{"compound": "As_Al substitutional defect near the Al₂O₃/In₀.₅Ga₀.₅As(001) interface (cation-terminated In₀.₅Ga₀.₅As face)", "system": "1.5 Å into the amorphous Al2O3 from interface 1, the upper cation-terminated (001) face of In0.5Ga0.5As against Al2O3, at a site bonded to 4 O", "method": "TASK", "remark": "one site in one model; shallow levels aren't counted", "lowest-energy charge state over the entire In₀.₅Ga₀.₅As bandgap [e]": 0.00}